Calculated properties

With BEEF-vdW on rev-vdW-DF2 geometries, we obtain for an ordered monolayer of the sulfonic acid C6H6O3S (R-SO3H → RSO3* + ½ H2, R = phenyl) on (111) face of bare iridium (molecules packed at 4.49 per nm², 2 to a cell) (remark: this kind of calculation missed its lab check; such changes were mostly too negative) a change in work function on coating of -3.17 eV.

With PBEsol, we obtain for diffusion of the pair of substitutional Ag and a vacancy on Ni sites in bulk CsCl-type NiAl (remark: not checked against measurements) a migration barrier of 2.59 eV.

Calculations on the reaction Te-O + H2O → Te-OH + H-O of one molecule with one Te-O bond in TeO2 glass (product of attack on Te with 4 O ligands, at one bond of length 2.13 Å selected for a low TS, leaving O attached to 2 Te at 112° relative to the bond) with r2SCAN+rVV10 (remark: a learned potential made the glass) yield a distance from the attacked Te to the leaving O of 2.87 Å, a distance from the attacked Te to the molecule's O of 1.95 Å, a distance from the molecule's O to the transferred H of 3.50 Å and a distance from the leaving O to the transferred H of 0.98 Å.

With rev-vdW-DF2, we obtain for an ordered monolayer of the thiol C7H8S (R-SH → RS* + H*, R = benzyl, H* on a surface anion) on bare m-HfO2(001) surface (molecules packed at 2.53 per nm², 2 to a cell) (remark: this kind of calculation missed its lab check; includes a rearrangement of the surface) a monolayer thickness (from the uncoated surface's top atom to the molecules', not counting H) of 4.4 Å.

With LAK on r2SCAN geometries, we obtain for a Zn atom (bonded to 3 O and 1 H; to 4 O without the defect; 1.82 Å from the defect) at an O vacancy holding one H (charge -1; as H on metal; the missing O was bonded to 1 In and 3 Zn; nearest metals Zn at 1.8 Å, Zn at 2.0 Å, Zn at 2.2 Å, In at 2.7 Å and Zn at 3.0 Å) in amorphous oxide of In and Zn in the atomic ratio 1:5 (remark: such values missed their lab check; a learned potential made the glass; it may ionize in a larger cell; metals trap two of the electrons, and in HSE06 such forms are almost never as stable as charge +1; includes a lasting rearrangement of the glass) a quadrupole coupling C_Q of ⁶⁷Zn of 24.6 MHz.

With r2SCAN on r2SCAN+rVV10 geometries, we obtain for the reaction B-O + HBr → B-Br + H-O of one molecule with one B-O bond in B- and P-doped silica glass with B:P:Si = 3:2:14 (simulated as Si28B6P4O75) (minimum encountered when sampling such bonds) (remark: barely checked against measurements; the glass is a bond-switching model; probably about 0.2 eV too low, to judge by coupled cluster on molecules; the attacked bond doesn't fully break) a transition-state energy (relative to the free gas and the empty glass) of 0.96 eV.

Calculations on an oxygen–zirconium divacancy in HfZrO4 (space group Pc, no. 7) (1Hf+2Zr-coordinated O site (mean 2.11 Å), net spin polarization 0 μB in the 0 charge state and 1 μB in the -1 charge state) with HISS (remark: one charge is never the lowest (negative U); from an extrapolated curve; such values missed their lab check) yield a relaxation energy (charge 0, from the geometry of charge -1) of 3.45 eV.

Calculations on the dissociation of adsorbed cyclo[CH(SiI2)CHCHCHCH] into adsorbed cyclo[CH(SiI)CHCHCHCH] and adsorbed I on the Si-terminated (021) surface of C49-TiSi2 (cell axes ordered a < c < b) with harmonic transition-state theory on optB88-vdW//rev-vdW-DF2 (remark: the same calculation in rev-vdW-DF2 missed its lab check on barriers) yield a log10 of the forward rate constant in s⁻¹ (200 °C) of 13.0, a log10 of the forward rate constant in s⁻¹ (300 °C) of 13.0, a log10 of the forward rate constant in s⁻¹ (400 °C) of 13.1 and a log10 of the backward rate constant in s⁻¹ (300 °C, per site at unit coverages) of 3.6.

With r²SCAN, we obtain for diffusion of interstitial cobalt in HfC (space group Fm-3m, no. 225) a Bader charge of Co (in the lowest state) of 0.21 e, a magnetic moment of Co (in the lowest state) of 1.42 μB, a relaxation volume (in the lowest state) of 16.5 Å³, a shortest Co-C distance (in the lowest state) of 2.00 Å and a shortest Co-Hf distance (in the lowest state) of 2.30 Å.

With rev-vdW-DF2, we obtain for Mo((CH3)3CN)2(CH3NCH2)(N(CH3)2) adsorbed on Mo/Si-terminated tetragonal MoSi2(110) a net Bader charge on the adsorbate of -0.78 e, a work function change on adsorption (one adsorbate per 1.61 nm²) of -0.76 eV and a highest harmonic wavenumber of the adsorbate of 3060 cm-1.

With PBE0-D3(BJ)/SMD//B3LYP-D4, we obtain for the aqueous oxidation of the Si-C bond in Si(OH)F2-CH2SiH3, a cluster model of SiC or SiCO, by H2O2 (stepwise oxidative pathway, 1 M etchant, 3 added explicit waters) (remark: this method missed its lab check; in ωB97M-V/SMD it lies below a neighboring minimum, so is no barrier from that side) a Gibbs energy of the first transition state relative to the separated reactants (Si-O forms and H transfer, 25 °C) of 52.4 kJ/mol.

Calculations on Mo(CH2CHCH2)Cp(CO)2 adsorbed on Mo(110) precovered with 9.1 O per nm² (slab cell with a surface area of 1.75 nm²) with rev-vdW-DF2 (remark: this method missed its lab check on clean surfaces; it may split as it lands) yield a change in adsorption energy from the clean surface (positive if weaker) of 1.78 eV.

Calculations on calcium on the zirconium site adjacent to an oxygen vacancy in baddeleyite (ZrO2) (charge +1, spin 1/2, on the O site with 3 Zr at a mean 2.09 Å, about C1 symmetry, nucleus: Zr with 7 O at 2.03 to 2.27 Å, 2.15 Å from the atom with the most spin) with r2SCAN on HSE06 geometries (remark: this charge is never the stable one; the isotropic part lacks core polarization; in a test radical the isotropic part was over 25% off the all-electron value) yield an axial ⁹¹Zr hyperfine coupling b (A∥ = a + 2b) of 0.29 MHz.

Calculations on a bilayer of H-WSeTe (Se-W-Te from the bottom) on H-WSeTe (Te-W-Se from the bottom) in AbA CbC stacking (stacking listed bottom to top, anions in uppercase) with optB86b-vdW (remark: not checked against measurements) yield a valence band maximum relative to the vacuum above of -4.315 eV and a conduction band minimum relative to the vacuum above of -3.446 eV.

With HSE06, we obtain for germanium on the aluminum site adjacent to lithium on the aluminum site in wurtzite AlN (space group P63mc, no. 186) (charge +1, spin 1, about C1 symmetry, nucleus: Al with 4 N at 1.86 to 1.89 Å, 1.89 Å from the atom with the most spin) (remark: the ground state is unsure; the sign means little, as η is near 1) a quadrupole coupling eQVzz/h of ²⁷Al of 4.05 MHz and a field-gradient asymmetry η of 0.95.

Calculations on V2AlC (space group P63/mmc, no. 194) (MAX phase, [2-1-10] uniaxial tension, transverse stresses relaxed) with r²SCAN (remark: run without spin, though a magnetic state lies lower at the highest stress) yield a stiffness of the softest long-wavelength acoustic wave (at 12.5% tensile strain) of 59.8 GPa and a stiffness of the softest long-wavelength acoustic wave (at 17.5% tensile strain) of 12.3 GPa.